First-principles data

r2SCAN, Reuss's bound at 300 K gives hexagonal LaNiAsO₆ in P6₃22 a r2SCAN Reuss-averaged bulk modulus at 300 K of 159.9 GPa. r²SCAN gives rhombohedral AgPdAl₂O₄ in R-3m a plasma frequency anisotropy ω_p,mid/ω_p,max along the principal axes of 1, a flat-surface solar absorptance of 74 %, a visible light transmittance of a film 200 nm thick of 6 %, a plasmonic quality factor −ε_1/ε_2 at 555 nm of 0.00, an optical reflectance for 555 nm light of 18 % and a difference in reflectivity between polarization directions at a wavelength of 555 nm of 1 points. r²SCAN gives the (0001) surface of Mg2IrSn in P63/mmc an electron work function of 3.1 eV. r²SCAN gives C7N in R3m a V/N of 9 Å³/atom. PBEsol gives tetragonal Hf₄RhN₂ in I4/mmm a V/N of 14 Å³/atom. Boltzmann equation in r2SCAN+rVV10 gives monoclinic Cs₂Cd₄ZnSnSe₈ in C2/c (temperature: 300) an orientation-averaged phonon thermal conductivity at 300 K from r²SCAN Boltzmann transport calculations of 0.49 W/(m K), a lowest principal lattice thermal conductivity at 300 K from the phonon Boltzmann equation with r2SCAN force constants of 0.34 W/(m K), an anisotropy factor κ_lat(max)/κ_lat(min) at T = 300 K from the BTE with the r2SCAN meta-GGA of 1.70, a mean relative phonon linewidth at 300 K (dispersion-corrected r2SCAN) of 3.5 % and a relative coherence contribution to the lattice thermal conductivity at 300 K (dispersion-corrected r2SCAN) of 36 %. r2SCAN+rVV10 gives tetragonal ClF in I4mm a formation enthalpy of -0.4 eV atom⁻¹. r²SCAN gives rhombohedral B₅CN₄ in R3m a bulk modulus K of 372 GPa.